Simulation summary

Within r2SCAN+rVV10, O2 adsorbed at the hydroxylated (111) facet of bixbyite-structured In2O3 bearing 3.4 bridging OH groups per nm² (coverage 0.56 per nm², intact) is found to have a closest nonbonded contact between adsorbate O and surface In of 2.93 Å and a largest-magnitude change in O-O bond length on adsorption (signed) of 0.003 Å.